Computed values

- HCHO* → HCO* + H* on Ru(0001) already carrying 2.9 × 10¹⁴ CH2CHCH2/cm², cell cross-section 1.02 nm^2: r2SCAN+rVV10//rev-vdW-DF2 (remark: the same calculation in rev-vdW-DF2 missed its lab check on clean surfaces' barriers; an adsorbed state may be short-lived) reverse barrier height, E_b,rev, from products at infinite separation on the surface 0.56 eV
- the reaction CH3CH2I* → CH2CH2I* + H* on Mo(110) precovered with 2.3 (Cp) per nm², 1.75 nm² cell: r2SCAN+rVV10//rev-vdW-DF2 (remark: the same calculation in rev-vdW-DF2 missed its lab check on clean surfaces' barriers; an adsorbed state may be short-lived; the saddle is mainly another motion than the bond's breaking; further bonds break past the saddle) reverse barrier height, E_b,rev, from products at infinite separation on the surface 0.19 eV
- SiH2I2* → SiH2I* + I* on Co/Si-terminated CoSi(100) with 2.6 acac per nm², 1.56 nm² cell, acac: acetylacetonate: optB88-vdW//rev-vdW-DF2 (remark: the same calculation in rev-vdW-DF2 missed its lab check on clean surfaces' barriers; the layer rearranges into a higher form than its reference, and a lower one may exist) reverse barrier height, E_b,rev, from products at infinite separation on the surface 0.28 eV